Compound  Symmetry  System  Functional  Remark  Result
gallium nitride (GaN)  -  complex of a Zn dopant on a Ga site and an interstitial Be atom, charge +1, Cs symmetry, local vibrational mode: the 6th highest of 7, mostly of atoms other than the defect's Be, in a phonon gap  r²SCAN  -  fraction of the mode's kinetic energy on an N atom 1.65 Å from the defect's Be (larger fraction of 2 such atoms) 0.38; KE(N)/KE(mode) for N at 1.65 Å from defect Be (lower ratio of 2 such atoms) 0.37; fraction of the mode's kinetic energy localized on the defect's Be atom 0.07; kinetic energy fraction of the mode localized on the larger contributor of the 2 Ga neighbors at 2.27 Å from the defect Be 0.05; lesser of the fractional contributions to the mode kinetic energy from the 2 Ga neighbours 2.27 Å away from the Be of the defect 0.04
indium phosphide (InP)  -  complex of a Mg dopant on an In site and a P antisite on the In site, charge -1, C1 symmetry, local vibrational mode: the 2nd highest of 14 found about its light atoms  r²SCAN  further local modes may be missing  fraction of the mode's kinetic energy localized on the defect's P atom 0.51; fraction of the mode's kinetic energy on one P atom 2.26 Å from the defect P atom 0.18; fraction of the mode's kinetic energy on one P atom 2.28 Å from the defect P atom 0.17; fraction of the mode's kinetic energy on one P atom 2.23 Å from the defect P atom 0.09; angle between ⟨110⟩ and the displacement of the defect P atom 19 deg
aluminum nitride (AlN)  -  complex of interstitial N and interstitial N, charge -1, C1 symmetry, local vibrational mode: the highest of 3 found about its light atoms, mainly a stretch of N-N  r²SCAN  the defect has a further local mode, which wasn't calculated  KE(N)/KE(mode) for one of the defect's two N atoms 0.50; proportion of the vibrational mode's kinetic energy carried by the other atom of the defect's N pair 0.48; angle between the c axis and the displacement of one of the two N atoms in the defect 33 deg
3C-SiC  F-43m  interstitial C, 3C polytype, charge +1, D2 but nearly D2d symmetry, local vibrational mode: the only one, mainly a stretch of C-C  r²SCAN  -  fraction of the mode's kinetic energy localized on the defect's C atom 0.50; fraction of the mode's kinetic energy on one C atom 1.31 Å from the defect C atom 0.50; angle between ⟨100⟩ and the displacement of the defect C atom 1 deg